Computed values

r²SCAN run on CaCrF5 in C2/m, Mn substituting for Cr (site 1 of 2), 1 in 4 (remark: doubtful: two programs disagree under PBEsol) finished: substitution energy = 0.91 eV
HSE06 run on In6Se3S5 in R3m, Cd substituting for In (next to 4 S), 1 in 12 (remark: doubtful: the cells may differ in a second way, such as a distortion that only some of them made, so their differences needn't come from the stated change) finished: substitution energy = -1.27 eV
r²SCAN run on BaAuSn in P-6m2, (11-20) surface, 4.9 Å film finished: WF = 3.52 eV
DD-RSH-CAM run on Rb2ScInCl6 in R-3 finished: theoretical widest gap in the density of states around E_F = 5.675 eV, theoretical gap between the highest occupied and lowest unoccupied levels = 5.675 eV
BEEF-vdW run on PtAg5(10-10) surface in P-62m, 17.0 Å slab (remark: doubtful: it includes the strain energy of another functional's geometry) finished: surface formation energy = 0.87 J m-2
r²SCAN+SOC run on Sc4IrNiCu2 in R-3m, neutral Ir vacancy, 32-atom cell finished: density of states N(E) averaged over approximately E_F ± 0.4 eV = 0.654 states/eV per atom
RPA@r²SCAN run on In2Cu2BiSb in P-4m2 finished: energy relative to the composition-weighted average of InCuSb and InCuBi in their F-43m forms = -4.103 meV atom⁻¹
LDA (VWN) run on PdNi7 in R-3m finished: density of states N(E) averaged over approximately E_F ± 0.4 eV = 1.558 states/eV per atom, spin polarisation near the Fermi level = -61.76 %, largest single-site spin moment (m_max) = 0.685 μ_B